YAl3O6 in R3, rhombohedral, neutral v_Al defect (site 1 of 3), 40 atoms per supercell, pure elements as reference / LDA / defect formation energy: 12.33 eV
Ti8C5 in R-3m, rhombohedral, neutral v_C defect (site 3 of 3), supercell size: 26 atoms, chemical potential limit: C-rich / PBE (remark: doubtful: it includes the strain energy of another functional's geometry) / defect formation energy: 2.03 eV